Calculated properties

| Formula | Symmetry | Case | Functional | Remark | Result |
|---|---|---|---|---|---|
| diffusion of the interstitial O along the (112)[1-10] symmetric tilt grain boundary in θ-CuAl2 | - | - | RPBE | not checked against measurements; a path might leave an antisite behind | migration energy along [11̄0] 1.65 eV; migration energy along [111̄] 1.65 eV; migration barrier along the easiest direction, referenced to bulk 0.58 eV; migration barrier in the easiest direction minus the bulk's, plus the segregation energy 0.35 eV |
| niobium diboride | P6/mmm | Gaᵢ migration | DFT-r2SCAN | not checked against measurements; the ideal crystal is unstable in this method | migration energy for three-dimensional diffusion 3.93 eV; transition-state solution energy of Ga, highest saddle, vs. elemental bulk Ga 12.14 eV; energy cost of the true interstitial over the most stable form, where it replaces a host atom on its site 3.61 eV; direct interstitial hopping barrier (no intermediate substitutional configuration) 0.32 eV |